First-principles data

[TASK on r2SCAN geometries] InAlP2 (P-4m2) with Ge on 6.25% of the In sites (6.8×10²⁰ cm⁻³), ordered alloy, periodic array of neutral dopants, at the undoped r2SCAN lattice, no spin-orbit coupling (remark: not checked against measurements): net magnetic moment per dopant = 0.98 μ_B, local spin moment m_Ge = 0.20 μ_B, spin moment on the atoms adjacent to Ge = 0.29 μ_B